Calculated properties

indium phosphide InP, nearest-neighbor Hᵢ–N_P pair, charge 0, C3v symmetry, local vibrational mode: the 2nd highest of 4, a bend or wag of H across its bond to N, 2-fold degenerate by r²SCAN → proportion of the vibrational mode's kinetic energy localised on the hydrogen of the defect 0.95, proportion of the vibrational mode's kinetic energy localised on the nitrogen of the defect 0.04
polar orthorhombic Hf₀.₇₅Zr₀.₂₅O₂ with Si substituting for 3.12% of the cations, cell and ions relaxed to zero stress, single Hf₂₃Zr₈SiO₆₄ SQS cell by HSE06 (remark: not checked against measurements) → average high-frequency dielectric constant ε∞ 4.45
LiF(100) slab, reaction Li(acnac)* → Li vacancy + Li(acnac)(g) (acnac = 4-iminopent-2-en-2-olate) at a top Li atom (originally bonded to 5 F), lateral cell area of 1.18 nm² by HSE06-D3(BJ)//r²SCAN+rVV10 (remark: not checked against measurements) → desorption energy (E_des) of the etch product 2.66 eV
gaseous Pd(OAc)2, name: bis(acetato)palladium by G0W0@ωB97X-D3(BJ)//ωB97X-D3(BJ) (remark: not checked against measurements) → ionization energy of occupied level 13, counted from the highest, degenerate levels grouped 16.5 eV, ionization energy of occupied level 14, counted from the highest, degenerate levels grouped 16.9 eV, ionization energy of occupied level 15, counted from the highest, degenerate levels grouped 18.7 eV, ionization energy of occupied level 16, counted from the highest, degenerate levels grouped 24.5 eV, ionization energy of occupied level 17, counted from the highest, degenerate levels grouped 30.4 eV, ionization energy of occupied level 18, counted from the highest, degenerate levels grouped 33.6 eV
clean Si(001)-(2×1), reaction SiH2Cl2(g) → SiHCl2* + H* (dissociative adsorption) at neighbouring atoms of two dimers in one row (bare Si and bare Si), 2.36 nm² slab cell by transition-state theory on rev-vdW-DF2//r²SCAN+rVV10 (remark: r2SCAN+rVV10 missed its lab check on barriers; the path was followed in a higher electronic state) → log k (base 10, s⁻¹) referenced to the adsorbed state, T = 400 °C 9.4, log k (base 10, s⁻¹) referenced to the adsorbed state, T = 600 °C 10.0
β-Ga2O3 (C2/m) with V on 8.33% of the Ga sites (3.2×10²¹ cm⁻³), periodic array of neutral dopants, site beside 6 O, at the undoped r2SCAN lattice, no spin-orbit coupling by HSE06 on r²SCAN geometries (remark: not checked against measurements) → magnetic moment per dopant atom 2 μ_B, spin magnetic moment at the V site 1.86 μ_B, spin moment on the atoms adjacent to V -0.03 μ_B
clean W(110), band of the W-O stretch of O bonded to Mo and three W (mixed with the antisymmetric W-O stretch of O bonded to Mo and three W; antisymmetric Mo-O stretch of O bonded to Mo and three W; the 3rd highest in wavenumber of 3 such; one mode per cell) at the reacting site after the step MoO2Cl* → MoO2* + Cl* (earlier: MoO2Cl2 dissociates at its bond to Cl), lateral cell size 1.1 nm² by r²SCAN+rVV10 (remark: not checked against measurements; other bonds also changed, which the equation doesn't show; the product may have lower forms) → out-of-plane IR intensity per cell 0.0 km/mol
clean (001)-oriented monoclinic HfO₂ surface, surface Hf atom (bonded to 5 O, and to O of the adsorbate; 1.3 Å below the adsorbate-free surface's top heavy atom) beside intact adsorbed Mo(CO)6, adsorption density 0.95 nm⁻² by HSE06 ΔSCF on r²SCAN+rVV10 geometries (remark: its lab check passed, but had no case like this; the surface is metastable, as it has a lower form; its calibration, in a metal, may not carry over; a bond of the surface opens; less sure for a transition metal in a compound) → BE(Hf 4f7/2) relative to E_vac of the surface prior to adsorption (single-line experimental calibration) 22.02 eV